DFT results

Crystal & Symmetry & Case & Functional & Remark & Result \\
\hline
monoclinic TlCuMg23Cd7S32 & No. 8 & - & r2SCANh & - & E_form -1.40 eV/atom \\
tetragonal KBa4GeSe4 & No. 111 & - & HSE & - & calculated min. direct gap 1.59 eV; calculated band gap including spin-orbit coupling 0.60 eV \\
Ba10As2Se7 & P21/c & (11-1) surface & r²SCAN & may be polar & γ_surf 0.45 J/m^2 \\
LaAgTe2 & R-3m & - & r2SCAN+rVV10 & - & total magnetic moment per atom 0.00 μB per atom \\
W8Sb16O47S & P1 & - & r2SCANh & - & calculated band gap including spin-orbit coupling 2.00 eV \\
Cu2MgSiTe4 & I-4 & - & r2SCAN+rVV10 & - & bulk modulus K 54 GPa \\
triclinic Ca3Ge7Si5O27 & No. 1 & - & HSE & - & calculated bandgap energy 5.54 eV \\
rhombohedral Zr3Ga2N2 & No. 166 & - & r²SCAN & - & atomic volume 15.4 Å3/atom \\